With PBEsol, we obtain for the band of the O-C stretch of CH3 bonded to O (the lower in wavenumber of 2 such; one mode per cell) at the reacting site after the step O-Hf(OMe)3* + H2O → O-Hf(OH)(OMe)2* + MeOH (earlier: Hf(OMe)4 monomer binds at O-H and loses OMe as MeOH) on (101)-oriented alpha-cristobalite SiO2 with 4.9 Q3 Si-OH surface sites per nm² (in-plane cell area of 1.6 nm²) (remark: the product may have lower forms) a d_avg of the bonds involved in the stretching mode of 1.413 angstrom.